DFT results

Ga5N4Sb (R3m, no. 160)
functional: r2SCAN
theoretical Eg: 0.00 eV

SrHgF4 (Cmcm)
functional: SOGGA
theoretical Eg: 1.55 eV

Co3Si (Pm-3m, no. 221), nonmagnetic calculation
functional: HSE12s
theoretical Eg: 0.00 eV
measured: Co3Si (phase not stated): band gap 0 eV (metallic, no gap)

Cr4Se8Zr (P-3m1, no. 164), antiferromagnetic order between adjacent (10-10) planes
functional: PBEsol
theoretical Eg: 0.00 eV